Computed values

| formula | space group | system | functional | remark | result |
|---|---|---|---|---|---|
| HfNbCN | P3m1 | - | GGA-PBEsol | - | average DOS within approximately ±0.2 eV of the Fermi level 0.176 states/eV per atom; Fermi velocity averaged over the Fermi surface 4.974 10⁵ m/s |
| TiNbSr$_2$O$_6$ | P4/mmm | (001)-plane biaxial strain: -1% | GGA-PBEsol | - | average DOS within approximately ±0.2 eV of the Fermi level 0.185 states/eV per atom; E(ε) − E(0) 3.469 meV/atom; avg. in-plane stress (+ = tension) -4.379 GPa |
| NbZr3C2Ge2 | Cmm2 | - | r²SCAN | - | average DOS within approximately ±0.2 eV of the Fermi level 0.482 states/eV per atom |
| AlInTa$_4$C$_2$ | P$\bar{6}$m2 | - | GGA-PBEsol | - | average DOS within approximately ±0.2 eV of the Fermi level 0.385 states/eV per atom |
| BaHfAl4 | F-43m | - | GGA-PBE | - | average DOS within approximately ±0.2 eV of the Fermi level 0.729 states/eV per atom |
| rhombohedral Sb | R-3m | at 8 GPa | r²SCAN | doubtful | average DOS within approximately ±0.2 eV of the Fermi level 0.188 states/eV per atom |
| Fe$_2$TiHfH$_2$ | Amm2 | +1.6% (001) biaxial strain, out-of-plane dimension fixed | GGA-PBE | - | average DOS within approximately ±0.2 eV of the Fermi level 0.788 states/eV per atom; spin polarization near the Fermi level -15.00 %; E(ε) − E(0) 6.368 meV/atom; avg. in-plane stress (+ = tension) 5.940 GPa |
| MoTiN$_2$ | P$\bar{6}$m2 | in the ZrMoN$_2$ lattice | GGA-PBE | - | average DOS within approximately ±0.2 eV of the Fermi level 0.266 states/eV per atom; Fermi velocity averaged over the Fermi surface 1.914 10⁵ m/s |
| In2GaSb3 | P3m1 | - | GGA-PBE | doubtful | average DOS within approximately ±0.2 eV of the Fermi level 0.027 states/eV per atom |
| L11 NiCu | R-3m | - | DFT-LDA | doubtful | average DOS within approximately ±0.2 eV of the Fermi level 0.791 states/eV per atom; ΔE (vs. P$\bar{6}$m2 phase) -18.95 meV/atom |
| InTlSSe | P4/mmm | (100)-plane biaxial strain: +1.2% | GGA-PBE | - | average DOS within approximately ±0.2 eV of the Fermi level 0.521 states/eV per atom; Fermi velocity averaged over the Fermi surface 6.996 10⁵ m/s; E(ε) − E(0) 1.424 meV/atom; avg. in-plane stress (+ = tension) 0.783 GPa |
| WTiO$_5$ | Amm2 | (001)-plane biaxial strain: +1.2% | vdW-DF-C09 | doubtful | average DOS within approximately ±0.2 eV of the Fermi level 0.094 states/eV per atom |